DFT results

Formula & Symmetry & Theory & Density [g/cc] & Energy relative to competing phases [meV atom⁻¹] \\
\hline
BiCuO2 & Pbca & r²SCAN+U & 6.97 & 94 \\
As$_{8}$Se$_{3}$Si$_{6}$ & P3m1, trigonal & r²SCAN+D4 & 4.06 & 103 \\